When ZrTa3Al2 (No. 42) is calculated with DFT-LDA (remark: doubtful: it includes the strain energy of another functional's geometry), the formation energy from the elements is -0.14 eV per atom.
When TiZrSSe3 (No. 6) is calculated with DFT-LDA, the electronic density of states near the Fermi level (within about 0.4 eV) is 0.280 states/eV per atom.
We ran mBJ on K6OS2 (No. 164) and found that its me* is 0.48 m_e.
When titanium dioxide-II is calculated with r2SCAN meta-GGA, the absorption edge at α = 10 μm⁻¹ is 3.303 eV, the refractive index at 589 nm is 2.798, the optical extinction coefficient at a wavelength of 589 nm is 0.000 and the refractive index at 193 nm is 1.922. Experimentally, TiO2 (phase not stated) has a refractive index of 2.71.